DFT results

[r²SCAN0] O17 Sc4 Si5 Sr1 [P2_1/m]: calculated direct band gap = 7.82 eV, calculated E_gap with SO coupling = 7.70 eV, density = 3.58 g/cm^3, decomposition energy ΔEd (compound minus competing phases) = 0 meV/atom